Calculated properties

- SnY3Se2 (space group C2/c, #15), element: Sn: r²SCAN range of the isomer shifts of ¹¹⁹Sn's sites 0.00 mm/s, quadrupole splitting of ¹¹⁹Sn 0.10 mm/s
- SnSb3 (space group R-3m, #166), element: Sn: r2SCAN+rVV10 range of the isomer shifts of ¹¹⁹Sn's sites 0.00 mm/s, quadrupole splitting of ¹¹⁹Sn 0.12 mm/s